vdW-DF-cx gives MoMn5 [C2/m] (remark: doubtful: it includes the strain energy of another functional's geometry) a formation energy from the elements of 0.1 eV/atom. GGA-PBEsol predicts that MgZn<sub>2</sub>S<sub>3</sub> [P31m, trigonal] has a formation energy from the elements of -1.0 eV/atom. GGA-PBEsol predicts that Ag<sub>2</sub>Zn<sub>2</sub>AlInSe<sub>6</sub> [P1, triclinic] has a formation energy from the elements of -0.5 eV/atom. r2SCAN+rVV10 predicts that TaRh2Al [P4/mmm] has a formation energy from the elements of -0.9 eV/atom. LAK gives CsInS<sub>2</sub> [R-3m, rhombohedral] a formation energy from the elements of -1.2 eV/atom. SevenNet-0 (machine-learned potential) gives YSc3Cu4 [P4/mmm] a formation energy from the elements of -0.3 eV/atom. GGA-PBEsol predicts that AuGaO<sub>2</sub> [P6<sub>3</sub>/mmc, hexagonal] has a formation energy from the elements of -1.2 eV/atom. HSE predicts that Ti<sub>4</sub>Co<sub>2</sub>Al<sub>3</sub>Ga<sub>3</sub> [I4/mmm, tetragonal] (remark: doubtful) has a formation energy from the elements of -0.4 eV/atom.